Computed values

crystal & symmetry & method & net moment [μB per atom] \\
\hline
HfGeTe & P4/nmm & PBEsol & 0.00 \\